Calculated properties

Calculations on AlIn3P4 in Cmce with HSE06 (remark: doubtful: it includes the strain energy of another functional's geometry) yield an enthalpy of formation of -0.03 eV atom⁻¹.